Relaxed structures from a DFT study of EtOH adsorbed on bare diamond(100), with symmetric dimers (2×1)

They can include metastable forms and reference structures, such as a clean host or a free molecule. Learned potentials proposed many of the starting structures, and made any amorphous part.

A slab (C130H22O), relaxed in r2SCAN+rVV10 with the first 64 atoms held:
153
Lattice="10.0616 0 0 0 10.0616 0 0 0 28" pbc="T T F"
H 0.001 0.067 5
H 2.516 0.067 5
H 5.032 0.066 5
H 7.547 0.067 5
H 0.001 2.549 5.038
H 2.516 2.549 5.038
H 5.032 2.549 5.038
H 7.547 2.549 5.038
H 0 5.096 5.001
H 2.516 5.096 5.001
H 5.031 5.096 5.001
H 7.546 5.096 5.001
H 0 7.579 5.038
H 2.516 7.579 5.038
H 5.031 7.579 5.038
H 7.546 7.579 5.038
C 0.001 0.481 6.013
C 2.516 0.481 6.013
C 5.032 0.481 6.013
C 7.547 0.481 6.013
C 0.001 2.103 6.038
C 2.516 2.103 6.038
C 5.032 2.103 6.038
C 7.547 2.103 6.038
C 0.001 5.511 6.014
C 2.516 5.511 6.014
C 5.031 5.511 6.014
C 7.547 5.511 6.014
C 0 7.133 6.038
C 2.516 7.133 6.038
C 5.031 7.133 6.038
C 7.547 7.133 6.038
C 1.258 0.115 6.818
C 3.774 0.115 6.818
C 6.289 0.115 6.818
C 8.805 0.115 6.818
C 1.258 5.146 6.818
C 3.774 5.146 6.818
C 6.289 5.146 6.818
C 8.804 5.146 6.818
C 1.258 2.451 6.853
C 3.774 2.451 6.853
C 6.289 2.451 6.853
C 8.805 2.451 6.853
C 1.258 7.481 6.852
C 3.774 7.481 6.853
C 6.289 7.481 6.853
C 8.804 7.481 6.853
C 1.258 3.819 7.641
C 3.774 3.819 7.641
C 6.289 3.819 7.641
C 8.804 3.819 7.641
C 1.258 8.85 7.641
C 3.774 8.85 7.641
C 6.289 8.85 7.641
C 8.804 8.85 7.641
C 1.258 1.255 7.83
C 3.774 1.255 7.829
C 6.289 1.255 7.83
C 8.805 1.255 7.829
C 1.258 6.286 7.829
C 3.774 6.286 7.83
C 6.289 6.286 7.83
C 8.804 6.286 7.83
C 0.001 3.821 8.564
C 2.516 3.821 8.565
C 5.031 3.821 8.564
C 7.546 3.82 8.563
C 5.035 8.849 8.571
C 10.059 8.85 8.57
C 2.516 8.851 8.564
C 7.546 8.851 8.564
C 0.001 1.258 8.68
C 2.516 1.257 8.681
C 5.031 1.257 8.68
C 7.547 1.258 8.679
C 2.516 6.288 8.68
C 5.034 6.29 8.686
C 7.546 6.289 8.68
C 10.06 6.291 8.684
C 0.001 2.565 9.437
C 2.516 2.564 9.438
C 5.031 2.564 9.437
C 7.547 2.564 9.436
C 2.516 7.595 9.436
C 7.547 7.594 9.438
C 5.043 7.593 9.454
C 10.052 7.595 9.451
C -0.001 0.015 9.599
C 2.516 0.014 9.6
C 5.033 0.014 9.599
C 7.547 0.016 9.595
C 0 5.044 9.597
C 2.515 5.045 9.6
C 5.032 5.043 9.598
C 7.546 5.042 9.593
C 1.258 2.566 10.274
C 3.774 2.567 10.274
C 6.289 2.565 10.273
C 8.804 2.566 10.273
C 1.257 7.597 10.275
C 3.774 7.598 10.274
C 6.32 7.597 10.302
C 8.777 7.599 10.296
C 1.258 0.014 10.542
C 3.774 0.013 10.541
C 6.291 0.013 10.536
C 8.804 0.014 10.536
C 1.257 5.045 10.542
C 3.774 5.044 10.541
C 6.29 5.043 10.534
C 8.803 5.045 10.532
C 1.258 1.377 11.327
C 3.773 1.376 11.327
C 6.289 1.375 11.325
C 8.804 1.377 11.324
C 1.255 6.408 11.326
C 3.774 6.408 11.324
C 6.304 6.404 11.319
C 8.789 6.413 11.304
C 3.776 8.739 11.349
C 6.308 8.739 11.348
C 8.787 8.74 11.346
C 1.257 3.709 11.352
C 3.774 3.708 11.352
C 6.29 3.708 11.35
C 8.803 3.711 11.352
C 1.256 8.739 11.35
C -0.001 1.849 12.009
C 2.516 1.849 12.009
C 5.032 1.849 12.006
C 7.547 1.846 12.012
C 2.515 3.225 12.025
C 5.032 3.225 12.026
C 7.547 3.221 12.017
C 10.06 3.224 12.023
C 2.515 6.88 12.011
C 5.039 6.885 11.986
C 10.05 6.883 11.993
C 2.515 8.255 12.023
C 5.04 8.262 12.018
C 10.052 8.259 12.015
C 7.559 6.745 12.149
C 7.547 8.378 12.166
H 7.553 8.787 13.177
O 7.719 6.069 13.357
H 5.757 5.669 13.913
C 6.674 6.111 14.328
H 6.442 7.151 14.587
H 7.37 4.293 15.227
C 7.156 5.322 15.519
H 8.066 5.763 15.927
H 6.39 5.313 16.295
